Computed values

## ZrNi2Al (P63/mmc)
WC results
DOS near E<sub>F</sub> (about ±0.2 eV): 0.708 states/eV per atom

## Ba2Au4ZnGaIn2 (C222), +2% biaxial strain in the (001) plane, other dimensions held
r2SCAN results
DOS near E<sub>F</sub> (about ±0.2 eV): 0.537 states/eV per atom
energy relative to the unstrained structure: 7.801 meV atom⁻¹
average in-plane stress (tensile positive): 2.328 GPa

## Hf<sub>3</sub>FeAl<sub>4</sub> (P4/mmm)
PBEsol results
DOS near E<sub>F</sub> (about ±0.2 eV): 0.713 states/eV per atom

## SrCaN4 (C2), -1% uniaxial strain along [010]
LAK results
DOS near E<sub>F</sub> (about ±0.2 eV): 0.432 states/eV per atom